First-principles data

Q: What does r2SCAN+rVV10 give for the reaction Sr-O + NH3 → Sr-NH2 + H-O of one molecule with one Sr-O bond in vitreous SrTiO3 (at one 2.5 Å bond picked as typical, with the attacked Sr bonded to 8 O, and the leaving O to 1 Ti and 4 Sr at angles of 87°, 95°, 104° and 105° to the bond, with the molecule beside it, before it reacts) (remark: a learned potential made the glass; other bonds change too)?
A: The partial charge of the attacked strontium from Bader analysis is 1.60 e, the Bader charge of the leaving oxygen is -1.31 e, the Bader charge on the N atom of the molecule is -1.40 e and the Bader charge on the transferred H atom is 0.44 e.